Calculated properties

- monoclinic Bi2 O7 Te2 [C2/m, monoclinic]: DFT-PBEsol E_f -1.16 eV per atom
- trigonal Mo1 S5 Se3 V3 [P3m1, trigonal]: r2SCAN+D3(BJ) mass density 4.812 g/cm³, mean nearest-neighbour (NN) spacing 2.395 angstrom, a 3.223 angstrom, lattice constant c 24.78 angstrom, mean distance d_avg of the 6 nearest atoms from the V site 2.413 angstrom
- tetragonal Cd1 Cs1 Li1 Se2 [I4̄m2, tetragonal]: DFT-PBEsol incompressibility 25 GPa
- Cs3RbPb4I12 [Pm]: hybrid DFT (HSE06) computed band-gap energy 3.16 eV
- Nb5Ru [P4/mmm]: RPA@r2SCAN E_f -0.16 eV per atom
- orthorhombic Mo1 W2 [Cmme, orthorhombic]: LAK mean atomic volume 16.2 Å³ per atom
- orthorhombic Cu2 Pb1 S2 Se1 [Imm2, orthorhombic]: DFT-PBEsol mean density of states in a window of roughly ±0.2 eV centred on E_F 0.654 states/eV per atom, Voigt–Reuss–Hill shear modulus 16.18 GPa, E_Hill 44.92 GPa, Voigt-Reuss-Hill Poisson ratio ν_VRH 0.389, polycrystalline longitudinal sound velocity 3.800 km/s, isotropic aggregate V_S 1.622 km/s
- hexagonal Al1 Ge1 Y1 [P6̄m2, hexagonal]: DFT (LDA) E_f -0.69 eV per atom